Simulation summary

formula	symmetry	case	method	surface formation energy [J/m²]
Pu-Ru compound PuRu	Pm-3m	(110) face, 14.1 Å thick layer	PET-OMat-S (machine-learned potential)	1.0